DFT results

Task: estimate the PET-OMat-S (machine-learned potential) result for SrIn2Al2 (space group Imm2).
Answer: lowest Γ-point phonon frequency excluding acoustic modes (imaginary reported as negative) 27.11 cm⁻¹